According to DFT (r2SCAN), GaAu₂Y₂ (Cmmm) has a wavenumber of the lowest-lying optical phonon at the Brillouin zone centre (negative if imaginary) of 61.47 1/cm. According to DFT (r2SCAN), Al₂GaBN₄ (I-42m) (under 3 GPa pressure) has a lattice parameter a of 4.228 Å, a unit-cell edge length c of 8.270 Å, a mass per unit volume of 4.280 g/cm³, a mean nearest-neighbour (NN) spacing of 1.719 Å, a shortest bond length from B to its first coordination sphere of 1.611 Å and a longest B–X distance (X = first-shell neighbor) of 1.611 Å. According to DFT (PBEsol), Ga₆NiCa (P4/mmm) (at the lattice parameters of CaAuGa₆) has a mean nearest-neighbour (NN) spacing of 2.636 Å and an average Ni-site bond length (8 nearest neighbors) of 2.559 Å. At the DFT (PBEsol) level, ScAgSO₅ (C2/c) shows a me* of 0.60 m_e. According to HSE06+D3(BJ), BiSbTe2Br2 (Pm) has an ω_max(Γ) of the simulation cell of 186.0 1/cm and an E_mix (ref. SbTeBr and BiTeBr, both P21/m) of -0.495 meV per atom. According to DFT (LDA), PbP (R3m) has a DOS near EF (about ±0.2 eV) of 0.291 states/eV per atom and an avg. Fermi velocity vF of 5.683 10⁵ m/s. At the SOGGA level, Ir₂HfMg (Fm-3m) shows a formation energy per atom of -0.76 eV atom⁻¹. According to DFT (PBEsol), Ge (P43212) has a polycrystalline longitudinal sound velocity of 4.594 km s⁻¹, a transverse sound velocity vt of the polycrystalline aggregate of 2.842 km s⁻¹ and a Debye temperature derived from elastic moduli of 341.3 K. Experimentally, Ge (Fd-3m) has a longitudinal speed of sound of 5.18 km/s (293 K) and a transverse speed of sound of 3.1 km/s (293 K). Experimentally, Ge (phase not stated) has a Debye temperature of 378 K (elastic-limit (low-temperature) value, semiconducting phase). According to rev-vdW-DF2, B11 AuTi (P4/nmm) (uniaxial strain ∥ [001]: +2.4%) (remark: without LO-TO splitting) has an ω_max(Γ) of 281 1/cm. According to DFT (PBEsol), Sn₂Pb₃CdS₆ (Pm) has a wavenumber of the lowest-lying optical phonon at the Brillouin zone centre (negative if imaginary) of 31.86 1/cm. At the PET-MAD-S 1.6 (machine-learned potential) level, TiNb2TaC4 (Pmmm) (remark: without LO-TO splitting) shows an ω_max(Γ) of 646 1/cm. According to DFT (PBEsol), B2 MnNi (uniaxial strain ∥ [001]: +4.5%) has a net magnetization of 2.16 μB per atom. According to PET-MAD-S 1.6 (machine-learned potential), Al₃Ga₃P₅As (P3m1) has a bulk modulus K of 78 GPa. According to DFT (r2SCAN), Zn₆Au₂CuNb₃ (Cmmm) (uniaxial strain ∥ [010]: -2.4%) has a DOS near EF (about ±0.4 eV) of 0.381 states/eV per atom and a uniaxial stress σ (positive in tension) of -1.912 GPa. At the r²SCAN+D3(BJ) level, Ga₂SiSe (I-42d) (under biaxial strain of +1% in the (100) plane) shows a mean high-frequency relative permittivity of 11.13 and a directionally averaged long-wavelength refractive index of 3.336. At the hybrid DFT (HSE06) level, AuTi₃ (P4/mmm) (under biaxial strain of +2% in the (001) plane) shows a DOS near EF (about ±0.2 eV) of 0.633 states/eV per atom, an avg. Fermi velocity vF of 2.716 10⁵ m/s, a strain energy per atom of 8.384 meV per atom and an average in-plane stress (σxx + σyy)/2 (tensile > 0) of 3.282 GPa. At the hybrid DFT (HSE06) level, TeO3 (R-3c) (+1.6% uniaxial strain along [0001]) shows a theoretical minimum vertical band gap of 2.806 eV. At the DFT (PBEsol) level, Ga₃BP₄ (Amm2) shows a hole conductivity effective mass (directional harmonic mean) of 0.228 m_e, a VRH shear modulus G of 63.07 GPa, a Hill Young's modulus EH of 155.4 GPa, a Poisson's ratio νH in the Hill approximation of 0.232 and a theoretical Vickers hardness (Hv, empirical model) of 9.523 GPa. According to PET-MAD-S 1.6 (machine-learned potential), Ir2CuAl (P4mm) has a volume of 13.3 A^3/atom. At the OFR2 level, beta-ZrSi (Cmcm) (under biaxial strain of +2% in the (010) plane) (remark: doubtful) shows an avg. Fermi velocity vF of 4.143 10⁵ m/s. At the PET-OMat-S (machine-learned potential) level, Ti2AgZn (I4/mmm) (remark: without LO-TO splitting) shows an ω_max(Γ) of 215 1/cm. At the DFT (r2SCAN) level, Ba₄PI₄Br (C2/m) shows a mean high-frequency relative permittivity of 3.775 and a directionally averaged long-wavelength refractive index of 1.943. At the PET-OMat-S (machine-learned potential) level, Ga₂In₂Ba (I4/mmm) (under 4 GPa pressure) (remark: without LO-TO splitting) shows an ω_max(Γ) of 220 1/cm. According to PET-OMat-S (machine-learned potential), SrCaO4 (C2) (+1.5% biaxial strain in the (001) plane) (remark: without LO-TO splitting) has an ω_max(Γ) of 827 1/cm. At the DFT (PBEsol) level, Mg4N2BrI (R-3m) shows a me* of 0.17 m_e. At the WC level, SrTiIrGa (F-43m) shows a volume of 17.6 A^3/atom. At the MACE-MPA-0 (machine-learned potential) level, ZnPd₂Ti (I4/mmm) shows a bulk modulus K of 140 GPa. According to SevenNet-0+D3(BJ) (machine-learned potential), AuRbCsSb (P2₁/m) (remark: doubtful: it relaxed to a cell whose proportions differ from the given one's by over 8%) has a formation energy per atom of -0.50 eV atom⁻¹. At the DFT (PBEsol) level, Pd₂ScLa (P4/mmm) shows a volume of 20.2 A^3/atom. At the DFT (r2SCAN) level, PdTeSe (Pmn21) shows a volume of 23.3 A^3/atom. At the SOGGA11 level, B₂NP (I-42d) ((001) in-plane biaxial strain of -3.6%, no out-of-plane cell relaxation) shows a strain energy per atom of 46.50 meV per atom and an average in-plane stress (σxx + σyy)/2 (tensile > 0) of -26.20 GPa. At the SevenNet-0 (machine-learned potential) level, ZnAg₂Br₄ (I-4) shows a single-crystal elastic constant C44 of 3.83 GPa, a Poisson's ratio νH in the Hill approximation of 0.387, a polycrystalline longitudinal sound velocity of 1.859 km s⁻¹, a transverse sound velocity vt of the polycrystalline aggregate of 0.799 km s⁻¹ and a Debye temperature derived from elastic moduli of 85.10 K.